## H-terminated Si0.5Ge0.5(100)-(2×1) (one H per dimer atom), O atom (in ClOS; bonded to S, and to Si of the surface) of reacted SOCl2 (split into ClOS (on Si) and Cl (on Ge)), coverage 0.82 × 10¹⁴ cm⁻²
PBEsol ΔSCF on r²SCAN+rVV10 geometries results
remark: not checked against measurements; one random arrangement of the alloy; other products may be lower
EB(O 1s) − EB(O 1s, O bonded to S in SOCl2 gas): -2.32 eV

## amorphous InGaZnO4 of low density (5.53 g/cm³), O atom (neighbours Ga at 1.94 Å (which has 4 O), Zn at 2.04 Å (4 O), In at 2.26 Å (4 O), In at 2.32 Å (6 O); 2.91 Å from the defect) at an O vacancy holding one H (charge +1; as H on metal; the missing O was bonded to 2 In and 1 Zn; nearest metals In at 1.9 Å, In at 2.0 Å, In at 3.2 Å, Zn at 3.4 Å and In at 3.4 Å)
r²SCAN ΔSCF results
remark: not checked against measurements; a learned potential made the glass; includes a lasting rearrangement of the glass; without the cell's charged background, about 0.2 eV higher per unit of positive charge
O 1s XPS binding energy shift vs. the mean over O atoms in the defect-free film: -0.24 eV

## amorphous In-Ga-Zn-O (In:Ga:Zn = 1:1:4), O atom (neighbours Ga at 1.84 Å (which has 3 O), Zn at 1.96 Å (4 O), In at 2.07 Å (6 O); 3.0 Å from the defect) at an O vacancy (charge 0; the missing O was bonded to 1 Ga and 2 Zn; nearest metals Zn at 1.5 Å, Ga at 1.6 Å, Zn at 1.8 Å, Zn at 3.4 Å and In at 3.6 Å)
r²SCAN ΔSCF results
remark: not checked against measurements; a learned potential made the glass
O 1s XPS binding energy shift vs. the mean over O atoms in the defect-free film: -0.54 eV

## amorphous Al2O3 layer contacted on both sides by Mo(110), O atom (bonded to 2 Al at 1.75 to 1.81 Å and 2 Mo at 2.26 to 2.46 Å; 1.9 Å into the amorphous Al2O3 from the electrode's outer plane) in a stack
r²SCAN ΔSCF results
remark: atoms' shifts narrowly missed their lab check; one small model of the interface; the stack has a lower, rebuilt form; the shift's zero is unsure by a few tenths of an eV
O 1s core-level shift with respect to the mean binding energy in a-Al2O3 3–5.5 Å from the metal: -0.20 eV

## monoclinic HfZrO4 (HZO) (space group Pc), F-vacancy pair (FO–VO), polar orthorhombic phase, Hf and Zr in alternate (001) planes, charge +1, on the O site with 2 Hf at 2.12 to 2.24 Å and 2 Zr at 2.15 to 2.26 Å and the O site with 2 Hf at 2.04 to 2.13 Å and 1 Zr at 2.17 Å, atom: O with 2 Hf at 2.11 to 2.15 Å and 2 Zr at 2.18 to 2.23 Å, 2.7 Å from the defect
HSE06 ΔSCF on r²SCAN geometries results
remark: such values missed their lab check
O 1s core-level shift relative to the same site in the perfect crystal: 0.36 eV
O 1s BE shift referenced to the mean over O sites in the pristine host: 0.59 eV

## amorphous ZrO2 film on amorphous SiO2, O atom (bonded to 2 Si at 1.63 Å with an angle of 130°; 0.1 Å into the amorphous ZrO2 from the interface) in a stack
HSE06 ΔSCF results
remark: atoms' shifts narrowly missed their lab check; one small model of the interface
oxygen 1s binding energy minus its average over the interior of the amorphous ZrO2 layer: 1.62 eV

## amorphous indium zinc oxide with an atomic In:Zn ratio of 1:5, O atom (of a hydroxyl; neighbours Zn at 2.00 Å (which has 3 O), Zn at 2.01 Å (4 O), Zn at 2.02 Å (4 O); H at 1.021 Å; 1.02 Å from the defect) at interstitial H (charge -1; as a hydroxyl; nearest metals Zn at 2.4 Å, Zn at 2.5 Å, Zn at 2.5 Å, Zn at 2.6 Å and Zn at 2.7 Å)
HSE06 ΔSCF on r²SCAN geometries results
remark: a learned potential made the glass; metals trap two of the electrons, and in HSE06 such forms are almost never as stable as charge +1; includes a lasting rearrangement of the glass; without the cell's charged background, about 0.2 eV higher per unit of positive charge
O 1s XPS binding energy shift vs. the mean over O atoms in the defect-free film: 0.89 eV

## baddeleyite-type hafnia, Si dopant on a Hf site (SiHf), charge 0, atom: O with 3 Hf at 2.06 to 2.16 Å, 2.8 Å from the defect
PBEsol ΔSCF on r²SCAN geometries results
remark: such values missed their lab check
O 1s core-level shift relative to the same site in the perfect crystal: -0.76 eV
O 1s BE shift referenced to the mean over O sites in the pristine host: -0.52 eV

## hydroxylated α-Al2O3(0001) surface with 15.3 bridging OH groups per nm², O atom (in H2HfO2; bonded to H and Hf; one of 2 alike) of the adsorbed product of the step O-H* + O-Hf(OH)3* → (O)2Hf(OH)2* + H2O (earlier: HfCl4 binds at O-H and loses Cl as HCl, then H2O replaces the grafted group's Cl with OH, releasing HCl (three times)), coverage 0.73 × 10¹⁴ cm⁻²
r²SCAN ΔSCF on r²SCAN+rVV10 geometries results
remark: not checked against measurements; the product may have lower forms
O 1s chemical shift referenced to the oxygen atom bonded to 2 H in the free H2O molecule: -4.48 eV
initial-state part of BE(O 1s) − BE(1s of O bonded to 2 H in H2O gas): -1.87 eV
final-state term of ΔBE(O 1s) vs. gas-phase H2O (reference O bonded to 2 H): -2.61 eV

## amorphous indium gallium oxide with an atomic In:Ga ratio of 1:5, O atom (neighbours Ga at 1.84 Å (which has 4 O), Ga at 1.85 Å (5 O), Ga at 1.95 Å (5 O)), sample 2, generated by quenching, no defect introduced
LAK ΔSCF on r²SCAN geometries results
remark: not checked against measurements; a learned potential made the glass
O 1s XPS binding energy shift vs. the mean over O atoms in the defect-free film: 0.41 eV

## pristine Ru(0001), O atom (bonded to Ru, and to 3 Ru of the surface) of intact adsorbed RuO4, coverage 0.99 × 10¹⁴ cm⁻²
PBEsol ΔSCF on r²SCAN+rVV10 geometries results
remark: not checked against measurements; partly dissociated, with a bond stretched by over 18%; at best metastable, as a reacted form is lower
BE(O 1s) + Φ(adsorbate-free surface) − BE(O 1s, O bonded to Ru in RuO4 gas): -3.49 eV

## (001)Si/SiO2 structure, O atom (bonded to 3 Si at 1.76 to 1.85 Å; 1.8 Å from the defect's centre; 4.3 Å into the amorphous SiO2 from the interface) at a Si dangling bond (backed by three O) (charge +1; 3.4 Å into the amorphous SiO2 from the interface) in a stack
HSE06 ΔSCF results
remark: atoms' shifts narrowly missed their lab check; one small model of the interface
O 1s chemical shift relative to the same atom in the absence of the defect: 2.76 eV

## hexagonal lanthana (space group P-3m1), C dopant on a La site (CLa), charge +1, on the O site with 4 La at 2.37 to 2.45 Å, atom: O with 5 La at 2.42 to 2.87 Å, 3.5 Å from the defect
r²SCAN ΔSCF results
remark: such values missed their lab check
O 1s core-level shift relative to the same site in the perfect crystal: -0.10 eV
O 1s BE shift referenced to the mean over O sites in the pristine host: -0.36 eV
O 1s initial-state CLS vs. the equivalent site in defect-free bulk: -0.18 eV
core-hole screening component of the oxygen 1s XPS chemical shift vs. the same crystallographic site in the defect-free crystal: 0.08 eV

## amorphous Ga-Zn oxide (Ga:Zn = 1:1), O atom (neighbours Ga at 1.89 Å (which has 5 O), Ga at 1.89 Å (4 O), Ga at 2.00 Å (4 O); 3.71 Å from the defect) at an O vacancy holding two H (charge 0; as two H on metals; the missing O was bonded to 2 Ga and 1 Zn; nearest metals Ga at 1.8 Å, Zn at 1.9 Å, Ga at 2.2 Å, Zn at 3.2 Å and Ga at 3.2 Å)
LAK ΔSCF on r²SCAN geometries results
remark: not checked against measurements; a learned potential made the glass
O 1s XPS binding energy shift vs. the mean over O atoms in the defect-free film: 0.19 eV

## amorphous HfO2 film on amorphous Al2O3, O atom (bonded to 1 Al at 1.70 Å and 1 Hf at 1.90 Å with an angle of 148°; 5.2 Å from the defect's centre; 0.6 Å into the amorphous Al2O3 from the interface) at interstitial H (charge -1; 0.1 Å into the amorphous HfO2 from the interface) in a stack
HSE06 ΔSCF results
remark: atoms' shifts narrowly missed their lab check; one small model of the interface; includes a wider rearrangement of the stack; the band offset between the layers probably has the wrong sign
O 1s binding energy shift relative to the average inside the defect-free amorphous HfO2: 0.02 eV

## cassiterite (tin dioxide), Os dopant on a Sn site (OsSn), charge +2, atom: O with 1 Os at 1.87 Å and 2 Sn at 2.25 Å, 1.9 Å from the defect
HSE06 ΔSCF on r²SCAN geometries results
remark: such values missed their lab check
ΔEB(O 1s) relative to the perfect crystal: 1.38 eV

## HfO2 on InP(001) (In-term.), O atom (bonded to 3 Hf at 2.13 to 2.20 Å and 1 In at 2.27 Å; 2.3 Å into the amorphous HfO2 from the interface) in a stack
HSE06 ΔSCF results
remark: atoms' shifts narrowly missed their lab check; one small model of the interface
oxygen 1s binding energy minus its average over the interior of the amorphous HfO2 layer: -0.31 eV

## amorphous Al2O3 film on amorphous InGaZn4O7, O atom (bonded to 1 Si at 1.68 Å, 1 Ga at 1.90 Å and 1 Zn at 2.07 Å; bonded to the added Si; 3.7 Å into the amorphous InGaZn4O7 from the interface) at Si on Zn's site with added H (charge +3; 2.3 Å into the amorphous InGaZn4O7 from the interface) in a stack
r²SCAN ΔSCF on HSE06 geometries results
remark: atoms' shifts narrowly missed their lab check; one small model of the interface; includes a wider rearrangement of the stack
O 1s binding energy shift relative to the average inside the defect-free amorphous InGaZn4O7: 2.10 eV

## amorphous In-Ga-Zn oxide (In:Ga:Zn = 1:3:6), O atom (of those within 4 Å) whose 1s level changes most at an O vacancy holding one H (charge +1)
HSE06 ΔSCF on r²SCAN geometries results
remark: not checked against measurements; a learned potential made the glass; without the cell's charged background, about 0.2 eV higher per unit of positive charge; some sites include a lasting rearrangement of the glass
ΔEB(O 1s) relative to the O average in the defect-free film (mean of 12 sites): 0.18 eV
ΔBE(O 1s) relative to the O mean in the defect-free film (min of 12 sites): -0.58 eV
shift in O 1s core-electron binding energy (ΔCEBE) from the O average of the film without defects, maximum of 12 sites: 0.91 eV

## amorphous In-Ga-Zn oxide (In:Ga:Zn = 1:3:2), O atom (neighbours Ga at 1.83 Å (which has 3 O), Ga at 1.94 Å (4 O), Zn at 2.07 Å (4 O); 1.97 Å from the defect) at an O vacancy holding one H (charge +1; as H on metal; the missing O was bonded to 3 Ga; nearest metals Ga at 1.7 Å, Ga at 1.9 Å, Ga at 2.0 Å, Zn at 3.5 Å and Zn at 3.5 Å)
r²SCAN ΔSCF results
remark: not checked against measurements; a learned potential made the glass; without the cell's charged background, about 0.2 eV higher per unit of positive charge
O 1s XPS binding energy shift vs. the mean over O atoms in the defect-free film: 0.19 eV

## alpha-quartz silica, interstitial C (C(i)), charge 0, atom: O with 1 C at 1.24 Å, part of the defect
r²SCAN ΔSCF results
remark: such values missed their lab check
ΔEB(O 1s) relative to the perfect crystal: -0.47 eV
initial-state term of ΔEB(O 1s) (defective minus perfect crystal): 0.26 eV
ΔEB(O 1s) due to final-state effects (vs. the pristine host): -0.73 eV

## SiO2/Si0.75Ge0.25(001) strained to Si, O atom (bonded to 2 Si at 1.61 to 1.68 Å with an angle of 150°; 2.5 Å from the defect's centre; 0.1 Å into the Si0.75Ge0.25 from the interface) at interstitial H (charge +1; 1.0 Å into the Si0.75Ge0.25 from the interface) in a stack
HSE06 ΔSCF results
remark: atoms' shifts narrowly missed their lab check; one small model of the interface; the alloy is an ordered stand-in
O 1s chemical shift relative to the same atom in the absence of the defect: 0.97 eV

## HfO2 on Ga-terminated GaAs(001), O atom (bonded to 4 Hf at 2.15 to 2.35 Å; 5.6 Å into the amorphous HfO2 from the interface) in a stack
PBEsol ΔSCF on HSE06 geometries results
remark: atoms' shifts narrowly missed their lab check; one small model of the interface
oxygen 1s binding energy minus its average over the interior of the amorphous HfO2 layer: 0.05 eV
initial-state contribution to the O 1s core-level shift relative to the mean line inside the amorphous HfO2: 0.09 eV
O 1s final-state shift vs. the mean BE inside the a-HfO2 layer: -0.04 eV

## amorphous In-Ga-Zn-O (In:Ga:Zn = 4:2:3), O atom (neighbours Ga at 1.90 Å (which has 4 O), Zn at 1.96 Å (4 O), In at 2.13 Å (5 O), Zn at 2.14 Å (4 O); 2.1 Å from the defect) at an O vacancy (charge +2; the missing O was bonded to 1 Ga and 2 Zn; nearest metals Zn at 2.0 Å, Ga at 2.1 Å, Zn at 2.3 Å, In at 3.5 Å and Ga at 3.6 Å)
HSE06 ΔSCF on r²SCAN geometries results
remark: not checked against measurements; a learned potential made the glass; without the cell's charged background, about 0.2 eV higher per unit of positive charge
O 1s XPS binding energy shift vs. the mean over O atoms in the defect-free film: 0.56 eV

## amorphous Al2O3 film on amorphous Si3N4, O atom (bonded to 1 Si at 1.77 Å and 3 Al at 1.94 to 2.21 Å; 1.6 Å into the amorphous Al2O3 from the interface) in a stack
r²SCAN ΔSCF on HSE06 geometries results
remark: atoms' shifts narrowly missed their lab check; one small model of the interface
oxygen 1s binding energy minus its average over the interior of the amorphous Al2O3 layer: 0.71 eV

## amorphous In-Ga-Zn-O (In:Ga:Zn = 1:2:1), O atom (neighbours Ga at 1.89 Å (which has 4 O), In at 2.22 Å (5 O), In at 2.23 Å (5 O), In at 2.44 Å (6 O); 1.75 Å from the defect) at an O vacancy (charge +2; the missing O was bonded to 2 In and 1 Ga; nearest metals Ga at 2.0 Å, In at 2.0 Å, In at 2.9 Å, In at 3.4 Å and Ga at 3.5 Å)
r²SCAN ΔSCF results
remark: not checked against measurements; a learned potential made the glass; includes a lasting rearrangement of the glass; without the cell's charged background, about 0.2 eV higher per unit of positive charge
O 1s XPS binding energy shift vs. the mean over O atoms in the defect-free film: 0.85 eV

## o-Hf0.5Zr0.5O2(100) on a-SiO2, O atom (bonded to 1 Zr at 1.89 Å and 1 Hf at 1.94 Å with an angle of 124°; 5.1 Å from the defect's centre; 0.1 Å into the orthorhombic Hf0.5Zr0.5O2 from the interface) at an O vacancy (charge 0; 0.7 Å into the amorphous SiO2 from the interface) in a stack
PBEsol ΔSCF on HSE06 geometries results
remark: atoms' shifts narrowly missed their lab check; one small model of the interface; the alloy is an ordered stand-in; atoms move off their sites; not converged with the cell's size
core-level O 1s binding-energy shift (relative to the mean line inside the orthorhombic Hf0.5Zr0.5O2 without the defect): -0.90 eV
initial-state part of the O 1s shift (relative to the mean line inside the orthorhombic Hf0.5Zr0.5O2 without the defect): -0.96 eV

## amorphous ZrO2 film on amorphous Al2O3, O atom (bonded to 3 Al at 1.75 to 2.04 Å; 3.5 Å from the defect's centre; 3.3 Å into the amorphous Al2O3 from the interface) at interstitial H (charge -1; 2.0 Å into the amorphous Al2O3 from the interface) in a stack
PBEsol ΔSCF on HSE06 geometries results
remark: atoms' shifts narrowly missed their lab check; one small model of the interface; includes a wider rearrangement of the stack; includes this model's interface dipole
O 1s binding energy shift relative to the average inside the defect-free amorphous ZrO2: 0.47 eV
initial-state term of the O 1s XPS chemical shift, measured from the mean peak position within the amorphous ZrO2 layer of the model without the defect: -0.74 eV
screening contribution to the O 1s binding-energy shift with respect to the average inside the a-ZrO2 without the defect: 1.21 eV

## TaN(001)/a-HfO2/TaN(001) stack, O atom (bonded to 1 Ta at 2.03 Å and 2 Hf at 2.07 to 2.11 Å; 1.9 Å into the amorphous HfO2 from the electrode's outer plane) in a stack
PBEsol ΔSCF on r²SCAN geometries results
remark: atoms' shifts narrowly missed their lab check; one small model of the interface; the shift's zero is unsure by a few tenths of an eV
O 1s core-level shift with respect to the mean binding energy in a-HfO2 3–5.5 Å from the metal: -0.32 eV
initial-state shift of the oxygen 1s binding energy from its average in the amorphous HfO2 at distances of 3 to 5.5 Å from the metal: -0.01 eV
total minus initial-state O 1s core-level shift (both relative to the mean line in amorphous HfO2 at 3 to 5.5 Å from the metal): -0.31 eV

## bixbyite indium(III) oxide, Sn-F pair (Sn(In)–F(i)), charge 0, on the In site with 6 O at 2.18 Å, atom: O with 1 Sn at 2.07 Å and 3 In at 2.16 to 2.28 Å, 2.1 Å from the defect
r²SCAN ΔSCF results
remark: such values missed their lab check
ΔEB(O 1s) relative to the perfect crystal: 0.50 eV
initial-state term of ΔEB(O 1s) (defective minus perfect crystal): 0.46 eV
ΔEB(O 1s) due to final-state effects (vs. the pristine host): 0.04 eV

## amorphous In-Ga-Zn-O (In:Ga:Zn = 3:1:2), O atom (neighbours In at 2.07 Å (which has 5 O), In at 2.08 Å (4 O), In at 2.19 Å (6 O); 2.3 Å from the defect) at an O vacancy holding one H (charge +1; as H on metal; the missing O was bonded to 2 In and 1 Ga; nearest metals Ga at 1.8 Å, In at 2.2 Å, In at 2.4 Å, Ga at 3.4 Å and Zn at 3.5 Å)
HSE06 ΔSCF on r²SCAN geometries results
remark: not checked against measurements; a learned potential made the glass; without the cell's charged background, about 0.2 eV higher per unit of positive charge
O 1s XPS binding energy shift vs. the mean over O atoms in the defect-free film: -0.20 eV

## amorphous gallium zinc oxide with an atomic Ga:Zn ratio of 1:5, O atom (neighbours Ga at 1.87 Å (which has 4 O), Zn at 2.00 Å (4 O), Zn at 2.06 Å (3 O), Zn at 2.08 Å (4 O)), sample 1, generated by quenching, no defect introduced
HSE06 ΔSCF on r²SCAN geometries results
remark: not checked against measurements; a learned potential made the glass
O 1s XPS binding energy shift vs. the mean over O atoms in the defect-free film: 0.28 eV